Simulation summary

compound  space group  system  functional  remark  result
Au1 F5 Mg1  P1̄  Fe substitutional on Mg, 1 in 4  GGA-PBEsol  -  total spin magnetic moment of the cell 4 μ_B; largest single-site spin moment (m_max) 3.678 μ_B
Ba3 O9 W2  R3̄c  Re substitutional on W, 1 in 4  r2SCAN meta-GGA  -  total spin magnetic moment of the cell 1 μ_B
O4 Sc2 Sr1  Fd3̄m  neutral Sr monovacancy, 56-atom cell  r2SCAN meta-GGA  -  total spin magnetic moment of the cell 2 μ_B; largest single-site spin moment (m_max) 0.413 μ_B
LiTaO3  P-1  F substituting for O (site 2 of 3), 1 in 18  r²SCAN+D3(BJ)-ATM  -  total spin magnetic moment of the cell 1 μ_B; largest single-site spin moment (m_max) 0.210 μ_B
O7 Sn2 Sr3  Cmcm  In substitutional on Sr (5-fold site), 1 in 6  r2SCAN meta-GGA  doubtful  total spin magnetic moment of the cell 0.375 μ_B; largest single-site spin moment (m_max) 0.127 μ_B
La1 Mg2 N4 Nb1  Pmn2₁  S substitutional on N (site 3 of 3), 1 in 16  r²SCAN+D3(BJ)  -  total spin magnetic moment of the cell 1 μ_B; largest single-site spin moment (m_max) 0.231 μ_B
pyrite-type SiN₂  -  Ru substitutional on Si, 1 in 16  DFT-LDA  -  total spin magnetic moment of the cell 2 μ_B; largest single-site spin moment (m_max) 1.453 μ_B
Nb1 O5 V1  Pnma  Mn substitutional on vanadium, 1 in 4  BEEF-vdW  -  total spin magnetic moment of the cell 2 μ_B; largest single-site spin moment (m_max) 1.438 μ_B
Pb1 S2 Zn1  P3m1  neutral Pb monovacancy (4-fold site), 32-atom cell  BEEF-vdW  doubtful  total spin magnetic moment of the cell 0.445 μ_B; largest single-site spin moment (m_max) 0.097 μ_B
As1 Ba3 P1  Cmmm  Sn substitutional on As (4-fold site), 1 in 6  GGA-PBEsol  doubtful: it relaxed to a cell whose proportions differ from the given one's by over 8%  total spin magnetic moment of the cell 0.753 μ_B; largest single-site spin moment (m_max) 0.307 μ_B
Ba5 Nb4 O15  P3̄m1  Ca substitutional on Nb (3-fold site), 1 in 4  rMS-RPBEl  -  total spin magnetic moment of the cell 3.002 μ_B; largest single-site spin moment (m_max) 0.832 μ_B
ZrSnS3Se  P3m1  La substituting for Zr (site 2 of 2), 1 in 6  vdW-DF-C09  doubtful  total spin magnetic moment of the cell 0.339 μ_B; largest single-site spin moment (m_max) 0.079 μ_B
Ba1 La1 Ni1 O6 Ru1  I4̄  Fe substitutional on Ru, 1 in 4  BEEF-vdW  -  total spin magnetic moment of the cell 19.91 μ_B; largest single-site spin moment (m_max) 2.635 μ_B
Ag1 B1 C4 N4  P4̄3m  Sc substitutional on Ag, 1 in 4  mBEEF  -  total spin magnetic moment of the cell 1.999 μ_B; largest single-site spin moment (m_max) 0.839 μ_B
Bi2 O12 S3  C2/c  P substitutional on O (site 3 of 6), 1 in 24  SCAN+rVV10  -  total spin magnetic moment of the cell 1 μ_B; largest single-site spin moment (m_max) 0.391 μ_B
Cd1 H1 Rb2 Sb1  P2₁/m  In substitutional on Cd, 1 in 6  r2SCAN meta-GGA  -  total spin magnetic moment of the cell 1 μ_B; largest single-site spin moment (m_max) 0.058 μ_B
Li2MnTeO6  C2  neutral H interstitial, 30-atom cell  MS1  -  total spin magnetic moment of the cell 10 μ_B; largest single-site spin moment (m_max) 3.635 μ_B
two-layer pseudowollastonite (CaSiO₃)  -  Sc substitutional on Ca (site 1 of 2), 1 in 6  mBEEF  -  total spin magnetic moment of the cell 1 μ_B; largest single-site spin moment (m_max) 0.761 μ_B
rock-salt BaO  Fm3̄m  P substitutional on O, 1 in 16  GGA-PBEsol  -  total spin magnetic moment of the cell 1 μ_B; largest single-site spin moment (m_max) 0.532 μ_B
MgZnO2  P-421m  neutral Mg vacancy (site 2 of 2), 32-atom cell  GGA-PBEsol  -  total spin magnetic moment of the cell 1.983 μ_B; largest single-site spin moment (m_max) 0.382 μ_B
Mn1 Te2  Cmcm  neutral Mn on the Te site, 24-atom cell  HSE06 hybrid DFT  -  total spin magnetic moment of the cell 4.083 μ_B; largest single-site spin moment (m_max) 4.417 μ_B
K2Cu3Ge5O14  P-1  Pb substituting for Ge (site 3 of 3), 1 in 5  r²SCAN+rVV10  -  total spin magnetic moment of the cell 3 μ_B; largest single-site spin moment (m_max) 0.687 μ_B
As2 Ni1 Rb2  C2/c  Co substitutional on Ni, 1 in 6  AK13  -  total spin magnetic moment of the cell 1 μ_B; largest single-site spin moment (m_max) 1.185 μ_B
MnBr2  P63mc  neutral Br vacancy (site 2 of 2), 24-atom cell  DFT-LDA  -  total spin magnetic moment of the cell 39 μ_B; largest single-site spin moment (m_max) 4.337 μ_B